Q: What does r2SCAN meta-GGA give for ScZr2In (I4/mmm)?
A: The heat of formation is -0.30 eV atom⁻¹.

Task: estimate the r2SCAN meta-GGA result for Ga2 O6 Sr3 (P1, #1).
Answer: heat of formation -2.63 eV atom⁻¹

Task: estimate the r2SCAN meta-GGA result for Hf1 Si2 Zr2 (P4/mbm, #127).
Answer: heat of formation -0.91 eV atom⁻¹

Task: estimate the r2SCAN+rVV10 result for Cu2 O5 S2 Sc2 Sr3 (I4/mmm, #139).
Answer: heat of formation -2.70 eV atom⁻¹